Computed values

Formula, Symmetry, Case, Functional, Remark, Result
LuNaO2, #141, "(001) biaxial strain, ε = +0.75%", DFT (PBE), without LO-TO splitting, highest zone-center phonon 437 cm⁻¹
Ba3SrTa2O9, P-3m1, -, HSE06@PBE, -, calculated smallest direct gap 5.324 eV
MoReSe4, -, sheet, DFT (LDA), -, work function 4.54 eV
ordered Sn0.5Ge0.5Se, -, "freestanding sheet, uniaxial Δa/a0 = +2%, with a the shortest lattice vector", DFT (PBE), doubtful, ionization energy 4.83 eV